formula, symmetry, functional, magnetization M [Bohr magnetons per atom]
AlTaO4, I41/a, r²SCAN, 0.00
SrHPO4, "P-1, no. 2", HSE, 0.00